First-principles data

At the r2SCAN meta-GGA level, WGe<sub>2</sub> (tungsten digermanide) (I4/mmm) (ε<sub>biax</sub> = -1.2% in the (110) plane) shows an a of 3.310 Å, a c lattice constant of 8.083 Å, a crystallographic density D<sub>x</sub> of 12.34 g cm⁻³, an avg. NN distance r<sub>NN</sub> of 2.644 Å, a distance from germanium to the closest atom in its first coordination shell of 2.632 Å and a longest Ge–X distance (X = first-shell neighbor) of 2.748 Å. In the lab, WGe2 (MoSi2 type, I4/mmm) shows a = 3.32, c = 8.192 Å (Ge-rich limit of homogeneity range, quenched from 77 kbar synthesis, X-ray powder diffraction). In the lab, unstrained WGe2 (MoSi2 type, I4/mmm) shows a density of 12.1 g/cm³ (X-ray density, Ge-rich limit of homogeneity range, X-ray powder diffraction).
At the r2SCAN meta-GGA level, IrY<sub>6</sub>O<sub>12</sub> (R-3) shows an a of 9.763 Å, a c lattice constant of 9.331 Å, a crystallographic density D<sub>x</sub> of 5.935 g cm⁻³, an avg. NN distance r<sub>NN</sub> of 2.102 Å, a distance from oxygen to the closest atom in its first coordination shell of 1.956 Å and a longest O–X distance (X = first-shell neighbor) of 2.287 Å.